Computed values

At the r²SCAN level, Hf2Ta5W6 (R-3m) shows a magnetic moment of 0.00 μB per atom.

At the r²SCAN level, Tc2O3 (technetium sesquioxide) (R-3c) (remark: the magnetic order is undecided) shows a magnetic moment of 0.00 μB per atom.

At the r²SCAN level, FeTa3N6 (Pcca) shows a magnetic moment of 0.00 μB per atom.

At the r²SCAN level, Sc2AlN3 (Imm2) shows a magnetic moment of 0.00 μB per atom.

At the HSE06+D3 level, K3Cu5Te4 (P-3m1) shows a magnetic moment of 0.00 μB per atom.

According to r2SCAN+U, Ca4NiO5 (R-3m) (remark: the magnetic order is undecided) has a magnetic moment of 0.20 μB per atom.

At the r2SCAN+rVV10 level, SbAs (Pbam) shows a magnetic moment of 0.00 μB per atom.

At the r²SCAN level, MgTiTa2N4 (Pmma) shows a magnetic moment of 0.00 μB per atom.

According to r²SCAN, CuGePSe (R3m) has a magnetic moment of 0.00 μB per atom.

At the r2SCAN+rVV10 level, Cu2Au2O3 (I41/amd) shows a magnetic moment of 0.00 μB per atom.

According to r²SCAN, Ba3Cu2Ga (P63/mcm) (remark: the magnetic order is undecided) has a magnetic moment of 0.06 μB per atom.

At the r²SCAN level, Ta3V (C2/m) shows a magnetic moment of 0.00 μB per atom.

According to r2SCAN+U, ZnFeMoO4 (Imma) has a magnetic moment of 0.00 μB per atom.

According to r²SCAN, Ti4MnGaAl2 (P4/mmm) has a magnetic moment of 0.02 μB per atom.

According to r2SCAN+rVV10, Ag2MnSnTe4 (I-42m) has a magnetic moment of 0.00 μB per atom.

At the r²SCAN level, La3V4O12 (P42/mmc) shows a magnetic moment of 0.00 μB per atom.

According to r²SCAN, Y2RuO5 (P42/m) has a magnetic moment of 0.00 μB per atom.

At the r2SCAN+rVV10 level, MnPdSb6 (C2/m) shows a magnetic moment of 0.00 μB per atom.

At the r2SCAN+rVV10 level, BeSn2N2 (P-4m2) shows a magnetic moment of 0.00 μB per atom.

According to r²SCAN, AlZr3N5 (P-6m2) has a magnetic moment of 0.00 μB per atom.

At the HSE level, Gd3Al5O12 (gadolinium aluminum garnet) (P-3m1) shows a magnetic moment of 0.00 μB per atom.

According to r2SCAN+rVV10, RuTeS (Pmn21) has a magnetic moment of 0.00 μB per atom.

At the r²SCAN level, Fe9Sn (P-1) shows a magnetic moment of 2.34 μB per atom.

According to r²SCAN, Ca2PdGa7 (P-4m2) has a magnetic moment of 0.00 μB per atom.

At the r2SCAN+rVV10 level, ZnAlSbSe (Pca21) shows a magnetic moment of 0.00 μB per atom.

At the r²SCAN level, Sc4B3Bi (P321) (remark: the magnetic order is undecided) shows a magnetic moment of 0.19 μB per atom.

At the r2SCAN+rVV10 level, MgPNS2 (P21/c) shows a magnetic moment of 0.00 μB per atom.

According to r²SCAN, ZrMnFe (P-4m2) has a magnetic moment of 0.00 μB per atom.

According to r²SCAN, Ca3TiO5 (P4/nmm) has a magnetic moment of 0.00 μB per atom.

At the r²SCAN level, Zr3CoZn (Pnn2) shows a magnetic moment of 0.00 μB per atom.

According to r2SCAN+rVV10, Ba3Mn2As2Te2 (Pnma) has a magnetic moment of 0.00 μB per atom.

At the r2SCAN+U level, Cu8Os4Ta3NbO24 (R-3) shows a magnetic moment of 0.00 μB per atom.